DFT results

LuMgNi4 (F-43m); r2SCAN; shear modulus of elasticity: 69 GPa; elastic modulus (E): 178 GPa
trigonal NiPd<sub>2</sub>Si<sub>6</sub> (P-3m1); r2SCAN; shear modulus of elasticity: 17 GPa; elastic modulus (E): 48 GPa